Simulation summary

[r²SCAN] amorphous InGaZnO4 (cooled at 270 K/ps), Ga atom (bonded to 4 O at 1.82 to 1.88 Å), defect-free, quenched sample 8 (remark: such values missed their lab check; a learned potential made the glass): ⁷¹Ga quadrupolar coupling constant C_Q = 14.1 MHz, quadrupolar asymmetry parameter ηQ = 0.89
[r2SCAN + Landauer transport] substitutional Mn on Ru sites at the Σ3 (111)[1-10] STGB in CsCl-structured RuAl, number of solute atoms per unit GB area = 3.24 nm⁻² (remark: this method missed its lab check on pure metals' clean boundaries; the functionals differ widely on the added resistance; what a magnetic solute adds depends strongly on the functional; may not be converged): spin-resolved specific resistance (spin up) = 2.35 fΩ m², spin-down resistance-area product = 4.83 fΩ m²
[r2SCAN+rVV10//rev-vdW-DF2] decomposition of adsorbed CH3C(O)2CC(C)O to adsorbed CH3C(O)O and adsorbed CC(C)O on the Mo(110) surface (remark: not checked against measurements): ΔE_rxn (species adsorbed separately) = -0.13 eV
[RPBE//r2SCAN+rVV10] aminated m-HfO2(001) (3.8 bridging NH2/nm², 3.8 bridging OH/nm²), etch step *Hf + *NH2 + HCl(g) → *Hf-Cl + NH3(g) (HCl turning NH2 into NH3), surface unit cell of 1.06 nm² (remark: not checked against measurements; a better way to the gas may need less; no saddle was found; the barrier from the intact adsorbed state is unknown; the surface is metastable, as it has a lower form): effective activation energy Ea,eff (largest uphill climb from any state to a later one, desorption included) = 0.28 eV
[transition-state theory on r2SCAN+rVV10] H-covered 4H-SiC(11-20), reaction SiCl2(g) + H* → SiHCl2* (insertion in a surface bond) at a surface Si atom, 1.07 nm² cell (remark: not checked against measurements): lg(r/s⁻¹) per free surface site, gas → TS, 1 Torr, 1100 °C = 0.5, lg(r/s⁻¹) per free surface site, gas → TS, 1 Torr, 1350 °C = 0.7, lg(r/s⁻¹) per free surface site, gas → TS, 1 Torr, 1600 °C = 0.9, log10 of the rate coefficient in s⁻¹ for crossing the barrier out of the adsorbed state at 1100 °C = 9.2, log10 of the rate coefficient in s⁻¹ for crossing the barrier out of the adsorbed state at 1350 °C = 9.7, log10 of the rate coefficient in s⁻¹ for crossing the barrier out of the adsorbed state at 1600 °C = 10.0
[RPBE at r2SCAN's lattice] HZO (Pc), Sr–C complex (Sr_Hf–C_O), polar orthorhombic phase, Hf and Zr in alternate (001) planes, charge +4, at a 3-fold site of O, C1 symmetry, local vibrational mode: the 2nd highest of 5 (remark: its lab check passed, but had no case like this; the structure changed as it relaxed): harmonic vibrational frequency = 1421 cm⁻¹
[PBEsol + Landauer transport] Co in fcc Rh (at the Σ5 (001) twist GB), Rh-site substitution, solute areal density 1.38 nm⁻² (remark: the same calculation in r2SCAN missed its lab check on pure metals' clean boundaries; what a magnetic solute adds depends strongly on the functional; may not be converged): increase in resistance-area product over the clean boundary = 0.020 fΩ m², specific resistance (resistance × area) = 0.442 fΩ m², electron reflection coefficient R (mean) = 51.1 %, area-normalized Landauer conductance = 1.157 ×10¹⁵ S/m²
[RPBE on rescaled PBEsol geometries] platinum (Fm-3m), free-standing (111) nanofilm (thickness 1.36 nm), 6 ML thick: DOS at EF = 2.13 states/(eV atom)
[GGA-PBEsol] AlN (wurtzite), Ca content 8.33% and Ti content 8.33% of cation sites, no applied stress, one quasirandom Al40Ca4Ti4N48 supercell, single-domain homogeneous reversal by way of the h-BN-type structure (remark: the same calculation in r2SCAN+rVV10 missed its lab check; real films switch at far lower fields): intrinsic coercive field for forward switching, from the steepest slope of the energy path = 20.1 MV/cm, Ec,int from the path's maximum slope, backward direction = 19.1 MV/cm
[CCSD(T)//ωB97X-D3(BJ)] gas-phase HCHO fragmenting into CH2 and atomic oxygen (remark: not checked against measurements): bond strength (BDE, 0 K) = 7.62 eV
[r2SCAN+rVV10 on rescaled rev-vdW-DF2 geometries] S incorporated at one Si lattice site in the uppermost plane of the Si-terminated (111) facet of C54 TiSi2, c > b > a cell setting (remark: the same calculation in rev-vdW-DF2 missed its lab check on pure metals; the clean surface is partly reconstructed): ΔE for host + H2S(g) → host with S replacing one Si + H2(g) + Si(s) = -1.33 eV, energy change on moving the impurity to this site from an equivalent site 4.4 Å below the surface = -1.41 eV
[GGA-PBEsol] alpha-Al2O3 (R-3c), H migration by the interstitial mechanism, path: the lowest for long-range travel, charge +1 (remark: not checked against measurements): lowest eigenvalue of the saddle-point elastic dipole tensor relative to the orientation-averaged ground state (positive for lattice expansion) = -3.9 eV, middle principal value of the elastic dipole difference between the transition state and the orientational average of the ground state, positive for expansion = -1.3 eV, largest eigenvalue of ΔPij = Pij(saddle) − ⟨Pij(ground state)⟩ averaged over orientations (positive for lattice expansion) = 7.4 eV
[G0W0@r2SCAN + r2SCAN relaxation energies] ZB gallium arsenide, K substitutional on Ga (K_Ga) (remark: not converged with the cell's size; spin-orbit coupling matters here, and is left out; not checked against measurements): ε(−/0) − Ev = 0.60 eV
[r²SCAN] amorphous In-Ga-Zn oxide (In:Ga:Zn = 1:1:4), O atom (bonded to 4 Zn; 3.23 Å from the defect) at an O vacancy (charge 0; the missing O was bonded to 4 Zn; nearest metals Zn at 1.5 Å, Zn at 1.8 Å, Zn at 1.9 Å, Zn at 3.2 Å and Zn at 3.3 Å) (remark: such values missed their lab check; a learned potential made the glass): ¹⁷O quadrupole coupling C_Q (eQV_zz/h) = -1.85 MHz, quadrupolar asymmetry parameter ηQ = 0.77
[r2SCAN+rVV10] cubic (zinc blende) AlN with 4.17% cation substitution by Ca and 4.17% anion substitution by O, fully relaxed, single Al46Ca2N46O2 SQS: average AIM (Bader) charge of Al = 2.49 e, average AIM (Bader) charge of Ca = 1.43 e, average AIM (Bader) charge of N = -2.48 e, average AIM (Bader) charge of O = -1.74 e
[HSE] diamond cubic silicon (Fd-3m), substitutional Cu (Cu_Si), charge -2, spin 1/2, about Cs symmetry, nucleus: Si with 4 Si at 2.36 to 2.37 Å, 3.94 Å from the atom with the most spin, mean of 2 alike (remark: the isotropic part lacks core polarization): ²⁹Si isotropic hyperfine coupling constant = -21.9 MHz, anisotropic part b of the silicon-29 hyperfine interaction (where A∥ = a + 2b) = -3.54 MHz